Computed values

(011)-oriented ordered ScSe₀.₂S₀.₈ surface [Immm], outermost layer a half layer of Se, subsurface Sc
functional: r2SCAN
isotropic surface stress f (tensile positive): 1.6 N/m

Pd5HgSe [P4/mmm], (100) surface, ending in half a plane of Pd2Hg over Pd3Se
functional: r2SCAN
isotropic surface stress f (tensile positive): 1.1 N/m

(100)-oriented B2 CoTi surface [Pm-3m], outermost layer a half layer of Co, subsurface Ti
functional: r2SCAN
isotropic surface stress f (tensile positive): 1.9 N/m

Bi3In3S8 [R-3m], (01-12) surface, ending in half a plane of Bi2S2 over S
functional: r2SCAN+rVV10
isotropic surface stress f (tensile positive): 0.9 N/m

silver sulfide Ag₂S [Cmcm], (102) surface plane, outermost layer Ag₂S, subsurface Ag₂S
functional: r2SCAN
isotropic surface stress f (tensile positive): 0.2 N/m

calcium cobalt phosphide CaCo₂P₂ [I4/mmm], (101) surface plane, outermost layer P, subsurface Co
functional: r2SCAN
isotropic surface stress f (tensile positive): 0.9 N/m

cobalt nickel silicide Co₇NiSi₁₆ [Fm-3m], (100) surface plane, outermost layer a half layer of Co, subsurface 8 Si
functional: r2SCAN
isotropic surface stress f (tensile positive): 0.8 N/m

(10-14)-oriented ilmenite CoO₃Ti surface, outermost layer O, subsurface 2 O
functional: r2SCAN+U
isotropic surface stress f (tensile positive): 1.9 N/m

SrPt₂ intermetallic [Fd-3m], (110) surface plane, outermost layer a half layer of Pt, subsurface SrPt
functional: r2SCAN
isotropic surface stress f (tensile positive): 1.1 N/m

VW₂Mo₅ intermetallic [I4/mmm], (100) surface plane, outermost layer a half layer of Mo, subsurface VW₂Mo
functional: r2SCAN
isotropic surface stress f (tensile positive): 2.9 N/m

ZrCuGa2 [P4/mmm], (111) surface, ending in ZrCuGa2 over ZrCuGa2
functional: r2SCAN
isotropic surface stress f (tensile positive): 1.1 N/m

copper scandium oxide Cu₂ScO₄ [C2/c], (110) surface plane, outermost layer a half layer of Cu, subsurface ScO
functional: r2SCAN
isotropic surface stress f (tensile positive): -0.2 N/m

silver copper indium selenide AgCuIn₂Se₄ [I-42m], (101) surface plane, outermost layer a half layer of Cu, subsurface Se
functional: r2SCAN+rVV10
isotropic surface stress f (tensile positive): 0.6 N/m

potassium indium telluride KInTe₂ [I4/mcm], (211) surface plane, outermost layer KIn, subsurface Te
functional: r2SCAN+rVV10
isotropic surface stress f (tensile positive): 0.0 N/m

barium lanthanum platinum oxide Ba₃LaPt₂O₉ [C2/c], (110) surface plane, outermost layer BaO (out of BaPtO), subsurface Ba (out of BaPt), O, 2 O, Pt (out of BaPt), Pt (out of BaPtO) and 2 O
functional: r2SCAN
isotropic surface stress f (tensile positive): 0.9 N/m

CsTaB2O6 [Pmn21], (110) surface, ending in BO2 over 2 O
functional: r2SCAN
isotropic surface stress f (tensile positive): -0.5 N/m

tin niobium oxide SnNb₂O₆ [C2/c], (001) surface plane, outermost layer O, subsurface O and O
functional: r2SCAN
isotropic surface stress f (tensile positive): 0.0 N/m

iridium nickel silicide Ir₂NiSi [I4/mcm], (101) surface plane, outermost layer Ir, subsurface NiSi
functional: r2SCAN
isotropic surface stress f (tensile positive): 4.1 N/m

YbNi₄Au intermetallic [F-43m], (100) surface plane, outermost layer a half layer of Au, subsurface 2 Ni
functional: r2SCAN
isotropic surface stress f (tensile positive): 1.0 N/m

BiScMoO6 [P-31c], (11-24) surface, ending in O over O and BiScMoO2
functional: r2SCAN
isotropic surface stress f (tensile positive): -0.4 N/m

(100)-oriented rock-salt CHf surface, outermost layer CHf, subsurface CHf
functional: r2SCAN
isotropic surface stress f (tensile positive): 3.4 N/m

BaCoN3 [C2/m], (001) surface, ending in N over N
functional: r2SCAN
isotropic surface stress f (tensile positive): -0.1 N/m

gadolinium gold aluminum silicide Gd₂Au₅Al₁₀Si₂ [I4/mmm], (105) surface plane, outermost layer Gd, subsurface Al
functional: r2SCAN
isotropic surface stress f (tensile positive): 0.6 N/m

TiO [P-62m], (10-11) surface, ending in O over Ti
functional: r2SCAN
isotropic surface stress f (tensile positive): 2.3 N/m